Computed values

LiSnF3 (space group R3m) by LDA → energy of formation -2.70 eV/atom
cubic perovskite BaSiO3 (space group Pm-3m, #221) by HSE → energy of formation -2.56 eV/atom; vs experiment: BaSiO3 (orthorhombic, P212121): formation enthalpy = -1608 kJ/mol, or -3.333 eV/atom
Ta3Tl (space group P4/mmm, #123) by PET-OMAD-S (machine-learned potential) → energy of formation 0.16 eV/atom
As2SSe2 (space group Immm, #71) by MACE-MPA-0 (machine-learned potential) → energy of formation -0.05 eV/atom
RbCdIrI2Br2Cl2 (space group P1, #1) by PET-MAD-S 1.6 (machine-learned potential) → energy of formation -1.08 eV/atom
VPd2Zn (space group P4/mmm, #123) by PET-OMAD-S (machine-learned potential) → energy of formation -0.38 eV/atom
AgAuIn2S4 (space group I-4, #82) by HSE → energy of formation -0.47 eV/atom
Cd3Sn3BiAs2Sb3 (space group Cm, #8) by rev-vdW-DF2 → energy of formation 0.01 eV/atom
RuGa3 (space group P42/mnm, #136) by HSE → energy of formation -0.52 eV/atom
MgBeSn2P2As2 (space group P1, #1) by HSE → energy of formation -0.31 eV/atom
InHHfF6 (space group P1, #1) by HSE → energy of formation -2.92 eV/atom
W2Mo2Se5Te3 (space group P3m1, #156) by HSE (remark: doubtful: it includes the strain energy of another functional's geometry) → energy of formation -0.48 eV/atom
LaIrNi (space group Imma, #74) by MACE-MPA-0 (machine-learned potential) → energy of formation -0.58 eV/atom
Cr2Pt4NiPd (space group I4/mmm, #139) by SevenNet-l3i5 (machine-learned potential) → energy of formation -0.22 eV/atom
Sc2PdCu2 (space group I4/mmm, #139) by HSE → energy of formation -0.57 eV/atom
Zn2SeTe (space group R-3m, #166) by r²SCAN → energy of formation -0.36 eV/atom
ZrNbCGa (space group P-3m1, #164) by HSE → energy of formation -0.77 eV/atom
NbMoCu6 (space group P4/mmm, #123) by LDA (remark: doubtful: it includes the strain energy of another functional's geometry) → energy of formation 0.22 eV/atom
NaGaSnO4 (space group I-4, #82) by r²SCAN → energy of formation -1.84 eV/atom
AgIn2PSe2 (space group I-4m2) by LDA → energy of formation -0.26 eV/atom
RbClF6 (space group R-3m, #166) by optB88-vdW → energy of formation -1.45 eV/atom
Zr3C2As (space group P63/mmc, #194) by r²SCAN → energy of formation -1.16 eV/atom
Zn4SeSPo2 (space group I-4, #82) by r²SCAN → energy of formation -0.57 eV/atom
Co4Hf3Ga (space group Im-3m) by GGA-PBEsol → energy of formation -0.38 eV/atom